## AlMn₃V₂ (Cmmm, #65)
PET-OMat-S (machine-learned potential) results
formation energy from the elements: -0.32 eV atom⁻¹

## MnNi₁₂Pd₃ (P4/mmm, #123)
HISS results
mean density of states in a window of roughly ±0.4 eV centred on E_F: 0.237 states/eV per atom
spin polarization near the Fermi level: -12.45 %
maximum spin magnetic moment on a single atom: 4.307 μ_B

## Fe₂MnNi₅ (I4/mmm, #139), -3% (001) biaxial strain
MEAM (force field) results
volume: 11.0 Å^3/atom

## Fe2Pt6CuAg (Cm)
r2SCAN meta-GGA results
mean Pt-site bond distance (CN = 12): 2.764 Å